Task: estimate the DFT-LDA result for Fe$_{2}$VN$_{3}$ (P3m1, trigonal).
Answer: density of states within about 0.4 eV of the Fermi level 0.735 states/eV per atom, spin polarisation near the Fermi level 7.10 % and largest spin moment on one atom 0.349 μB

Q: What does PBEsol+D3(BJ) give for P on the Si site ($\mathrm{P_{Si}}$) (next to 1 Ge and 3 Si) in Si$_{2}$CGe (R3m, rhombohedral) (on 1 of 14 sublattice sites)?
A: The density of states within about 0.4 eV of the Fermi level is 0.172 states/eV per atom.

Q: What does GGA-PBE give for a neutral vacancy on the C sublattice ($\mathrm{V_{C}}$) in Si$_{4}$GeC$_{3}$ (P$\bar{4}$3m, cubic) (32-atom simulation cell) (remark: doubtful)?
A: The density of states within about 0.4 eV of the Fermi level is 0.041 states/eV per atom.

Task: estimate the DFT-LDA result for As on the Te site ($\mathrm{As_{Te}}$) in TiSnS$_{3}$Te (P3m1, trigonal) (on 1 of 4 sublattice sites).
Answer: density of states within about 0.4 eV of the Fermi level 0.239 states/eV per atom

Task: estimate the LAK result for S substituting for P (next to 6 Os and 3 Zr) in ZrOsP (P31m) (1 in 9) (remark: doubtful: the average over energy may be far from the value at the Fermi level itself, and can even change the other way).
Answer: density of states within about 0.4 eV of the Fermi level 0.425 states/eV per atom

Task: estimate the PBE+D3(BJ) result for substitutional Se on the Te site in WVS₂Te₂ (P-6m2) (sublattice concentration 1/8).
Answer: density of states within about 0.4 eV of the Fermi level 0.408 states/eV per atom, spin polarisation near the Fermi level -22.66 %, net spin moment of the cell 3.567 μB and largest spin moment on one atom 0.723 μB

Task: estimate the r²SCAN result for Ge substituting for Ga in BaCu2Ga (R-3m) (12.5% Ge).
Answer: density of states within about 0.4 eV of the Fermi level 0.471 states/eV per atom

Task: estimate the GFN1-xTB (tight binding) result for Si$_{4}$CGe$_{3}$ (Amm2, orthorhombic).
Answer: density of states within about 0.4 eV of the Fermi level 0.192 states/eV per atom

Task: estimate the GGA-PBE result for Si on the P site ($\mathrm{Si_{P}}$) (next to 4 Nb and 2 Ta) in Ta$_{2}$Nb$_{2}$AsP$_{3}$ (C2, monoclinic) (16.7% Si doping) (remark: doubtful).
Answer: density of states within about 0.4 eV of the Fermi level 0.322 states/eV per atom

Q: What does r²SCAN give for Nb$_{3}$V$_{2}$CN$_{4}$ (Amm2, orthorhombic) (remark: doubtful)?
A: The density of states within about 0.4 eV of the Fermi level is 0.353 states/eV per atom.

Task: estimate the r²SCAN result for Rb on the Cs site ($\mathrm{Rb_{Cs}}$) in CsAgF$_{3}$ (I4/mcm, tetragonal) (on 1 of 6 sublattice sites).
Answer: density of states within about 0.4 eV of the Fermi level 0.251 states/eV per atom

Task: estimate the r²SCAN result for vanadium on the Ti site in TiNiSi$_{2}$ (Pmmm, orthorhombic) (on 1 of 8 sublattice sites).
Answer: density of states within about 0.4 eV of the Fermi level 0.487 states/eV per atom